With PBE, we obtain for rhombohedral CoBO3 (R-3c) a density of 4.87 g/cm³, an energy above competing phases of 89 meV/atom and a cohesive energy of 5.74 eV/atom.
With PBE, we obtain for orthorhombic YPd2Si (Pnma) a density of 7.70 g/cm³, an energy above competing phases of -43 meV/atom, a cohesive energy of 5.03 eV/atom and a states at Fermi level of 0.39 per eV per atom.
Calculations on tetragonal Bi2OS2 (P4/nmm) with r²SCAN+rVV10 yield a density of 7.63 g/cm³, an energy above competing phases of -5 meV/atom and a cohesive energy of 3.61 eV/atom.
Calculations on hexagonal Ag2Se (P63/m) with r2SCAN yield a density of 5.71 g/cm³, an energy above competing phases of 77 meV/atom and a cohesive energy of 2.81 eV/atom. When Ag2Se (P212121) is measured, the density is 8.216 g/cm³ (288 K) and the cohesive energy is 2.91 eV per atom (heats of formation).
Calculations on KRuO3 (Pm-3m) with r²SCAN+rVV10 yield a density of 5.39 g/cm³, an energy above competing phases of 28 meV/atom and a cohesive energy of 4.65 eV/atom.
Calculations on LaB2 (P6/mmm) with r2SCAN yield a density of 6.42 g/cm³, an energy above competing phases of 258 meV/atom, a cohesive energy of 5.70 eV/atom and a states at Fermi level of 0.59 per eV per atom.
Calculations on rhombohedral MgFeO3 (R3) with r²SCAN+U yield a density of 4.34 g/cm³.
Calculations on monoclinic Cs3BiCl6 (P21/c) with r²SCAN+rVV10 yield a density of 3.60 g/cm³, an energy above competing phases of 34 meV/atom and a cohesive energy of 3.22 eV/atom. Experiment gives Cs3BiCl6 (C2/c) a density of 3.64 g/cm³ (298 K).